First-principles data

Calculations on the reaction Mo(CO)6 → Mo(CO)5* + CO* at a full inhibitor layer of butanethiol (bound by BuSH → C4H9S* + ½ H2; 5.9 per nm²) on clean Mo(110) (surface cell area 1.54 nm²) with r2SCAN+rVV10 (remark: not checked against measurements; other bonds change too; the inhibitors move aside, over an unknown barrier) yield a ΔE, separated reactants → adsorbed products of -1.01 eV. With optB88-vdW//rev-vdW-DF2, we obtain for loss of a C atom from CCHCHCC* to the Ru(10-11) surface, leaving CCHCHC* + C* (remark: not checked against measurements) a surface reaction energy ΔE, each adsorbate in its own cell of -0.95 eV.